1. Fe3As [P63/mmc], spins 120° order: WC net magnetization 0.00 μB/atom
2. H4MnO2Cl2 [C2/m], +3% uniaxial strain along [001]: LDA+U (remark: not the ground state) net magnetization 0.56 μB/atom